Computed values

PBE0 predicts that an Y-on-Ca substitution in cubic CaF2 (No. 225) (remark: the host may rearrange around Y_Ca(-1)) has a metastable (0/1-) charge transition level above the VBM of 9.12 eV.

DFT (r2SCAN) gives a Ti-on-Hf substitution paired with an Y-on-Hf substitution in monoclinic HfZrO4 (No. 7) (compositionally ordered alloy) (remark: the host may rearrange around Ti_Hf–Y_Hf(+1)) an Eb ((Ti(Hf)–Y(Hf))^• from Ti(Hf)^• + Y(Hf)^×, > 0 is attractive) of 0.21 eV.

r2SCAN+rVV10 gives the (001) surface of Mg2CdZn2Te5 (I-4m2) (ending in half a plane of Cd over Te) a perpendicular relaxation of the outermost cadmium atoms away from the slab's central plane of -1.41 Å.

DFT (r2SCAN) gives the monoclinic Mg2PdGa2(001) surface (No. 12) (top layer MgGa, then MgPd) a tensile surface stress τ averaged over in-plane directions of 0.3 N/m.

r2SCAN+rVV10 with HSE06 band edges predicts that a S monovacancy in tetragonal GeS2 (No. 137) has a N_unpaired (q = 0) of 0.00 and a N_unpaired (q = -1) of 1.

DFT (r2SCAN) gives the (001) surface of BeZnGe2As4 (I-4) (ending in half a plane of As over ZnGe, from the bulk band edges) an E_vac − E_CBM of 4.2 eV.

r2SCAN with HSE06 band edges predicts that N on Se's site in CuScHfSe4 (Imma) (site 8h at 0 0.01 0.25, in the growth that favours it most) has an energy of formation for net charge 0 with the electron chemical potential at the VBM of 1.46 eV and an energy of formation for net charge -1 with the electron chemical potential at the VBM of 1.47 eV.

hybrid DFT (HSE06) predicts that Cr on Sn's site in Mg2Sn2As3P (C2) has a (0/1-) charge transition level above the VBM of 0.83 eV and a (0/1-) charge transition level below the CBM of 0.65 eV.